Simulation summary

Al₂SbAs (Cmmm), superlattice, 1/1 stacking
functional: r2SCAN+D4
remark: doubtful
conduction-band effective mass: 0.22 mₑ

CdScCsS₃ (Cmcm)
functional: PBEsol
optical transition energy (median): 5.165 eV

AlCo₃ (Fm-3m)
functional: LDA
theoretical E_gap: 0.00 eV

LiAu2 (Fd-3m)
functional: BLYP
V/N: 21.0 Å³/atom

NiIrCr (P2₁/m)
functional: MACE-MPA-0 (machine-learned potential)
G_VRH: 113.9 GPa
Hill-averaged Young's modulus: 295.2 GPa
ν (Hill average): 0.295
longitudinal wave velocity of the polycrystalline aggregate: 5.365 km s⁻¹
polycrystalline shear wave velocity: 2.892 km s⁻¹
θ_D from elastic constants: 416.3 K

SmLiSe₂ (R-3m)
functional: r2SCAN
E_form: -1.80 eV per atom

RhIrV₂ (Cmmm), superlattice, 1/1 stacking
functional: r2SCAN+SOC
V/N: 13.5 Å³/atom

HgAgPd₂ (P4/mmm)
functional: RPA@r2SCAN
E_form: -0.20 eV per atom